r2SCAN+rVV10 run on BF3 adsorbed on bare W(110), coverage 0.88 per nm², intact finished: shortest bond length between an B atom of the adsorbate and an W atom of the surface = 2.45 angstrom, shortest bond length between an F atom of the adsorbate and an W atom of the surface = 2.33 angstrom, largest adsorption-induced change in B-F bond length = 0.102 angstrom
r2SCAN run on amorphous phase of InGaZnO4 (270 K/ps quench), In atom (with a share of the trapped electrons; neighbours O at 2.08, 2.10 and 2.23 Å; nearest metal Zn at 2.66 Å; 1.57 Å from the defect) at an O vacancy holding one H (charge -1; as H on metal; the missing O was bonded to 1 In and 3 Zn; nearest metals In at 1.6 Å, In at 1.8 Å, Zn at 2.0 Å, Zn at 3.6 Å and In at 3.9 Å) (remark: not checked against measurements; a learned potential made the glass; metals trap two of the electrons, and in HSE06 such forms are almost never as stable as charge +1; includes a lasting rearrangement of the glass; without the cell's charged background, about 0.2 eV higher per unit of positive charge; with the core hole its sign may differ) finished: In 1s binding energy shift in the initial-state approximation, relative to the In mean in the pristine film = 0.93 eV, In 1s binding energy shift without final-state effects, relative to the same atom in the absence of the defect = 0.83 eV
CCSD(T)//ωB97X-D3(BJ) run on gas-phase ligand exchange CuCl + SiH3N(CH3)2 → Cu(N(CH3)2) + SiH3Cl (remark: not checked against measurements) finished: heat of reaction ΔH at 298 K = 100.9 kJ/mol
harmonic transition-state theory on RPBE//rev-vdW-DF2 run on reaction Cu(hfac)* + H* → Cu* + Hhfac* on Cu(111), Hhfac: hexafluoroacetylacetone (enol), hfac: hexafluoroacetylacetonate (remark: the saddle has no imaginary mode on a rigid slab; the saddle is only one stage's, and another may be higher; DFT didn't follow the whole path) finished: 200 °C forward rate constant per site at unit coverages, log10(k/s⁻¹) = -10.7, 300 °C forward rate constant per site at unit coverages, log10(k/s⁻¹) = -6.7, 400 °C forward rate constant per site at unit coverages, log10(k/s⁻¹) = -3.9, lg(k_rev/s⁻¹) at 300 °C, site-normalised, unit coverages = -0.3
PBEsol on r2SCAN+rVV10 geometries run on MFM capacitor at 0 V (ferroelectric: tetragonal P4mm PbTiO3 (001), both electrodes: V (001)), ferroelectric thickness 17 cation layers, PbO terminal planes, bcc vanadium contacts strained to match the film, ideally abrupt interfaces, one domain (remark: the same calculation in HSE06 missed its lab check; the electrode is strained by up to 7.9%; carriers spilled into the film in r2SCAN+rVV10, so barriers and fields reflect a pinned band edge, not the interface) finished: electron barrier Φ_e at the interface with negative bound polarization charge = 0.01 eV, conduction-band offset from the electrode Fermi level (P toward the interface) = 0.04 eV, p-type Schottky barrier with polarisation pointing away from the interface = 1.71 eV, hole injection barrier at the electrode to which the polarization points = 1.68 eV
optB88-vdW//rev-vdW-DF2 run on reaction Ir(cyclo[CH2CHCHCHCHCH])(MeCp)* → Ir(MeCp)* + cyclo[CH2CHCHCHCHCH]* on Ir(111) (remark: this method puts whole depositions too far uphill) finished: reaction energy for separately adsorbed reactants and products = -0.82 eV
r2SCAN ΔSCF on r2SCAN+rVV10 geometries run on bare β-Si3N4(0001), surface Si atom (bonded to 3 N, and to O of the adsorbate; 0.3 Å below the adsorbate-free surface's top heavy atom) beside intact adsorbed acetylacetone (enol), coverage 0.67 per nm² (remark: its lab check passed, but had no case like this; the surface is metastable, as it has a lower form; at best metastable, as a reacted form is lower) finished: silicon 2p3/2 ionisation energy referred to the adsorbate-free surface's vacuum level after calibration against a single measured line = 107.94 eV, Si 2p3/2 binding energy shift relative to the substrate peak = 1.13 eV, initial-state contribution to the Si 2p3/2 core-level shift relative to the substrate peak = 1.01 eV, final-state term of ΔE_B(Si 2p3/2) relative to the substrate peak = 0.12 eV
LAK on r2SCAN geometries run on amorphous mixed oxide of indium, gallium and zinc in the atomic proportions 1:3:2, Ga atom (neighbours O at 1.81, 1.84, 1.86 and 1.87 Å; nearest metal Ga at 3.11 Å; 4.71 Å from the defect) at an O vacancy holding one H (charge 0; as H on metal; the missing O was bonded to 2 Ga and 1 Zn; nearest metals Ga at 1.6 Å, Ga at 1.9 Å, Zn at 2.2 Å, Ga at 3.2 Å and Ga at 3.3 Å) (remark: a learned potential made the glass; this form is never the stable one in HSE06) finished: s-orbital spin population in the atom's PAW sphere = 0.002 electrons, atomic p spin population (PAW sphere) = 0.002 electrons, l = 2 spin population in the atom's PAW augmentation sphere = 0.001 electrons
scalar-relativistic ωB97M-V run on isolated system of one neutral krypton atom and one neutral osmium atom, lowest-energy electronic solution found, vs. two non-interacting atoms (remark: not checked against measurements; lacks spin-orbit coupling, which matters here) finished: E_int at R = 1.8 Å = 7.721 eV, E_int at R = 2 Å = 3.438 eV, E_int at R = 2.2 Å = 1.818 eV, E_int at R = 2.4 Å = 1.081 eV, E_int at R = 2.6 Å = 0.619 eV, E_int at R = 2.8 Å = 0.363 eV
HSE06-D3//r2SCAN+rVV10 run on MeSH adsorbed on amorphous Al2O3 with 7.2 OH per nm², coverage 0.90 per nm², intact (remark: not checked against measurements; one small patch, and a learned potential made the glass; the surface is metastable, as it has a lower form) finished: E_ads (negative for stable adsorption) = -0.83 eV
r2SCAN+rVV10 run on wurtzite Ga0.75Sc0.25N doped with 25% Al on the cation sites, unstressed, disorder represented by a single Ga24Sc12Al12N48 quasirandom cell finished: average effective coordination number of Ga = 4.0, mean Ga bond length = 1.954 angstrom, average effective coordination number of Al = 4.0, mean Al bond length = 1.904 angstrom, average effective coordination number of Sc = 4.0, mean Sc bond length = 2.075 angstrom
optB88-vdW//rev-vdW-DF2 run on reaction Rh(C2H4)(Cp)* → Rh(Cp)* + C2H4* on Rh(211) (remark: the same calculation in rev-vdW-DF2 missed its lab check) finished: energy barrier for the surface reaction from the adsorbed initial state = 0.32 eV
r2SCAN + T-matrix and Boltzmann transport run on silicon, interstitial hydrogen atom (H_i), charge state +1, free-carrier scattering neglected, defect concentration 1 × 10²⁰ cm⁻³, T = 300 K, RTA (remark: this method missed its lab check on dopants that give free carriers; rough, as an atom is too loosely held to be harmonic) finished: frequency at which the cumulative κ_L reaches 50% of its total = 2.1 THz, phonon mean free path at 50% cumulative thermal conductivity = 1000 nm
transition-state theory on rev-vdW-DF2//r2SCAN+rVV10 run on amorphous SiO2 with 4.1 OH per nm², reaction O-H* + MoO2Br2 → O-MoO2Br* + HBr at a full inhibitor layer of bis(dimethylamino)dimethylsilane (bound by SiMe2(NMe2)2 + H* → SiC4H12N* + C2H7N; 2.1 per nm²), 1.45 nm² cell, gas at 10 Pa (remark: not checked against measurements; an unconfirmed saddle; one patch of a glass that a learned potential made; the slab has a lower form; with estimated vibrations) finished: Arrhenius activation energy of the reaction from the adsorbed state at 400 °C = 0.92 eV, log10 of the surface reaction rate constant relative to the adsorbed state, k in s⁻¹, T = 400 °C = 6.3, base-10 logarithm of the reverse rate coefficient in s⁻¹ at 400 °C = 10.7, log10 γ (γ = reaction probability per collision) at 400 °C = -6.7
HSE06 ΔSCF on r2SCAN+rVV10 geometries run on pristine monoclinic HfO2(001), F atom (in F5W; bonded to W; one of 2 alike) of reacted WF6 (split into F5OW (with O from the slab, on Hf) and F (on Hf)), coverage 0.95 × 10¹⁴ cm⁻² (remark: not checked against measurements; the surface is metastable, as it has a lower form; other products may be lower; less sure, as electrons probably drifted into a level that the hole pulls down) finished: E_B(F 1s) − E_B(F 1s, F bonded to W in WF6 gas) = -1.08 eV
ωB97M-V//ωB97X-D3(BJ) run on gas-phase dissociation W(CO)5(CNMe)⁺ → W(CO)5 + CNMe⁺, CNMe: methyl isocyanide (remark: not checked against measurements; far from the other functionals) finished: ΔE_diss(0 K) = 6.33 eV